DFT results

GaIn₂PAs₂ (space group No. 156), (112̄0) face, 4.2 Å thick film
functional: PET-OMat-S (machine-learned potential)
γ_surf: 0.35 J m⁻²

PdPtSi₂ (space group No. 31), (010) face, 11.1 Å thick film
functional: r²SCAN
remark: doubtful: it includes the strain energy of another functional's geometry
γ_surf: 1.65 J m⁻²

NaCl-type BaSe, (001) face, 9.9 Å thick film
functional: TPSS
remark: doubtful: it includes the strain energy of another functional's geometry
γ_surf: 0.26 J m⁻²

PtIrGeSi (space group No. 31), (100) face, 7.2 Å thick film
functional: optB88-vdW
remark: doubtful: it includes the strain energy of another functional's geometry
γ_surf: 1.76 J m⁻²

Pd₂CaP₂ (space group No. 139), (100) face, 6.2 Å thick film
functional: PET-OMat-S (machine-learned potential)
γ_surf: 0.85 J m⁻²

SnMgSb₂ (space group No. 160), (112̄0) face, 6.9 Å thick film
functional: PBEsol
γ_surf: 0.45 J m⁻²

AlSc₄N₅ (space group No. 139), (110) face, 8.8 Å thick film
functional: SevenNet-0 (machine-learned potential)
γ_surf: 0.95 J m⁻²

rock-salt RbH (space group Fm-3m), (110) surface, 6.3 Å film
functional: PBE+D3(BJ)
remark: doubtful: it includes the strain energy of another functional's geometry
γ_surf: 0.36 J m⁻²

SrN₂ (space group No. 139), (100) face, 13.5 Å thick film
functional: LDA
γ_surf: 0.97 J m⁻²

ZrHfO₄ (space group No. 88), (110) face, 5.4 Å thick film
functional: SevenNet-l3i5+D3(BJ) (machine-learned potential)
γ_surf: 1.88 J m⁻²

hcp Au (space group No. 194), (0001) face, 17.0 Å thick film
functional: PET-MAD-S 1.6 (machine-learned potential)
γ_surf: 0.73 J m⁻²
lab value: Au (fcc, Fm-3m): mean surface energy 1.4 J/m² (solid surface tension)

Ni₂PAs (space group No. 187), (112̄0) face, 7.0 Å thick film
functional: LDA
γ_surf: 1.40 J m⁻²